crystal, space group, system, method, remark, result
orthorhombic NiCoFe14, Cmmm, (001) in-plane biaxial strain of -1.5%, EAM (force field), -, cell volume per atom 11.4 Å^3/atom
rock-salt SnTe, Fm-3m, +0.8% uniaxial strain along [110], r²SCAN, -, strain energy per atom 0.357 meV/atom; uniaxial normal stress (compression negative) 0.452 GPa
orthorhombic AlGaMn4B4, Cmmm, -, GGA-PBEsol, -, average DOS within approximately ±0.2 eV of the Fermi level 0.571 states/eV per atom; spin polarisation of the electronic states near the Fermi level 26.17 %; largest single-site spin moment (m_max) 0.383 Bohr magnetons
Cs2RuCl6, Fm-3m, -, PET-OMat-S (machine-learned potential), -, isotropic aggregate VP 2.321 km/s; vt (polycrystal) 1.326 km/s; Debye temperature ΘD from the average sound velocity 137.4 K
monoclinic TiZrHf2Si4, Pm, (001) in-plane biaxial strain of +3%, LDA, -, average DOS within approximately ±0.2 eV of the Fermi level 0.295 states/eV per atom
antiperovskite ZnCNi3, -, -, LDA, -, average DOS within approximately ±0.2 eV of the Fermi level 0.800 states/eV per atom
wurtzite ZnO, P63mc, -1% uniaxial strain along [0001], GGA-PBE, -, lowest optical phonon frequency at Γ (imaginary shown as negative) 91.65 cm^-1
simple cubic antimony, -, -, LDA, doubtful, average DOS within approximately ±0.4 eV of the Fermi level 0.552 states/eV per atom